compound	theory	remark	segregation energy referenced to the identical defect in bulk NiAl (negative values favor segregation) [eV]
nickel self-interstitial diffusion along a symmetrical Σ5 (210)/[001] tilt boundary in CsCl-structured NiAl	r2SCAN	not checked against measurements	-3.01